Calculated properties

When trigonal Bi2K2PbSn (P3m1) is calculated with PET-OMat-S (machine-learned potential), the lowest q = 0 optical phonon frequency ν_opt (minus sign if imaginary) is 23.36 1/cm. When beta-Sn (I41/amd) is calculated with GFN1-xTB (tight binding), the lowest q = 0 optical phonon frequency ν_opt (minus sign if imaginary) is -56.26 1/cm. We ran HSE06 on cubic CoInSb (F-43m) and found that its lowest q = 0 optical phonon frequency ν_opt (minus sign if imaginary) is 141.9 1/cm. We ran r²SCAN on akimotoite (MgSiO3) (R-3) and found that its lowest q = 0 optical phonon frequency ν_opt (minus sign if imaginary) is 289.6 1/cm.